* Cu diffusion along the (21-31) twin boundary in hcp Ru: RPBE (remark: the same calculation in r2SCAN missed its lab check) segregation energy from its most stable site in bulk Ru (negative if bound) -0.64 eV